When a freestanding (100)-oriented HfO2 thin film 6 cation layers thick, cut from the ferroelectric orthorhombic Pca2_1 phase (polar axis c, 1×2 cell, bare, doped with 1 N for O and 1 F for O per 51 Å² cell, dopants in the middle layers) is calculated with r²SCAN+rVV10 (remark: not checked against measurements; the doped film is only metastable), the shortest F–N distance is 2.54 angstrom and the bond-vector change averaged over bonds far from the dopants is 0.02 angstrom.